Mo(PF3)2_ads on molybdenum (110) by rev-vdW-DF2 (remark: some starts fell apart, so it may be short-lived) -> minimum Mo(ads)-Mo(surf) bond distance 2.43 Å, closest P(ads)–Mo(surf) contact 2.29 Å, d(Mo–P) in the adsorbate 2.94 Å, longest F–P bond in the adsorbed species 1.71 Å, d(Mo–F) in the adsorbate 2.32 Å